r2SCAN gives Co4 Ga1 Mn3 (space group R-3m, no. 166) a formation enthalpy of -0.18 eV per atom.
r2SCAN gives Sc4AsS3 (space group I4/mmm) a formation enthalpy of -1.99 eV per atom.
r2SCAN gives ordered Ga0.25Al0.75P (space group P-43m, no. 215) a formation enthalpy of -0.69 eV per atom.
r2SCAN+rVV10 gives CaGa(HPO4)(PO4)·2H2O (space group P2_1, no. 4) a formation enthalpy of -2.04 eV per atom.
r2SCAN+rVV10 predicts that AgIn5Se8 (space group P-42m) has a formation enthalpy of -0.62 eV per atom.
r2SCAN gives Cr1 Ga1 Ni6 (space group P4/mmm, no. 123) a formation enthalpy of -0.13 eV per atom.
r2SCAN predicts that In1 N2 Ti3 (space group P6_3/mmc, no. 194) has a formation enthalpy of -1.45 eV per atom.
r2SCAN gives Dy3 Hg5 In1 (space group P6_3/mcm, no. 193) a formation enthalpy of -0.52 eV per atom.
r2SCAN+rVV10 gives As1 In1 Se1 (space group Pnma, no. 62) a formation enthalpy of -0.41 eV per atom.
r2SCAN predicts that Al4 Co2 Mn1 (space group I4/mmm, no. 139) has a formation enthalpy of -0.41 eV per atom.
r2SCAN gives BaRhAs (space group P213) a formation enthalpy of -1.03 eV per atom.
LDA gives Ni2Te (space group P-3m1) a formation enthalpy of -0.16 eV per atom.
r2SCAN predicts that Cl1 Zr1 (space group Fm-3m, no. 225) (treated as non-magnetic) has a formation enthalpy of -0.40 eV per atom. Experimentally, Cl1 Zr1 (R-3m) has a formation enthalpy of -63 kcal/mol (single crystal, 298.15 K).
r2SCAN+rVV10 gives Ca1 Cu3 Ga2 (space group P6/mmm, no. 191) a formation enthalpy of -0.28 eV per atom.
r2SCAN predicts that As1 Cd1 Pt5 (space group P4/mmm, no. 123) has a formation enthalpy of -0.30 eV per atom.
r2SCAN+U predicts that Ag1 Cl32 Li23 Mn4 (space group C2/m, no. 12) has a formation enthalpy of -1.92 eV per atom.